melt-quenched amorphous InGaZnO4 (quench rate 270 K/ps), Zn atom (neighbours O at 1.88, 1.90 and 1.95 Å; nearest metal Zn at 3.07 Å; 2.02 Å from the defect) at an O vacancy (charge +1; the missing O was bonded to 1 Ga and 2 Zn; nearest metals Ga at 1.6 Å, Zn at 2.0 Å, Zn at 2.4 Å, Ga at 2.7 Å and Ga at 2.7 Å)
functional: HSE06 on r2SCAN geometries
remark: a learned potential made the glass; this form is never the stable one in HSE06
s contribution to the local spin moment in the PAW sphere: 0.003 electrons
spin-up minus spin-down p occupancy of the atom's PAW sphere: 0.012 electrons
l = 2 spin population in the atom's PAW augmentation sphere: 0.011 electrons